Compound  Symmetry  System  Theory  Remark  Result
Mo3Si  Pm-3n  Ir interstitial  RPBE on r2SCAN geometries  not checked against measurements  E_sol(Ir) vs. bulk Ir 5.28 eV
OsSi  Pm-3m  free-standing 2.29 nm thick (110) film, 11 atomic layers, 300 K, current along [001]  PBEsol + non-self-consistent spin-orbit coupling on rescaled r2SCAN geometries  not checked against measurements  G_ball/W 14.7 G₀/nm; area-specific ballistic conductance G_bal/A 0.497 ×10¹⁵ S/m²; conductance per unit cross section relative to bulk in the ballistic limit 1.40; relative conductivity σ/σ_bulk (constant-τ approximation, same τ for both) 0.868
Tl-substituted 4H-SiC (P63mc, dopant concentration 7.6×10²⁰ cm⁻³, 1.56% of C positions)  -  periodic neutral impurity centers of 3m symmetry, hexagonal site with a first shell of 4 Si, pristine r2SCAN lattice vectors, non-SOC calculation  HSE06 on r2SCAN geometries  not checked against measurements; another form is close in energy, and other methods may prefer it  calculated mean energy of the lowest minority-spin impurity band in the gap above the valence band edge 1.42 eV; calculated bottom of the lowest minority-spin impurity band in the gap, above the valence band edge 1.37 eV; calculated top of the lowest minority-spin impurity-derived gap band above E_v 1.43 eV; degree of occupation of the lowest minority-spin impurity band in the forbidden gap 100 %; PDOS weight on Tl of the lowest minority-spin in-gap impurity state 31 %; site-projected weight on the neighbors of Tl (lowest in-gap impurity band, minority spin) 26 %
the second transition state in the aqueous cleavage of the Si-O bond of Si(OSiH3)(OH)2-OSiH3 (a cluster model of SiO2) by OH⁻  -  6 further explicit waters, etchant at 1 mol/L, associative path; at this point: Si-O breaks  B3LYP-D4/C-PCM  -  Si(central)–O(leaving) bond length 2.302 Å; magnitude of the imaginary vibrational frequency 208 1/cm